Formula	Case	Functional	Remark	Energy of the transition state relative to the neutral dangling bond alone, H2 in the gas and a hole at the valence edge of Si0.5Ge0.5 [eV]
SiO2 on Si0.5Ge0.5(001) strained to the silicon lattice	Si dangling bond (backed by two Si and one Ge, a model of the Pb1 centre) near the interface, 1.0 Å into the Si0.5Ge0.5 from interface 1, total charge +1, reaction: Si-H + H in a bond of the channel → bare Si + H2	DFT-r2SCAN	one path at one site in one model; the same calculation in HSE06 missed its lab check	1.26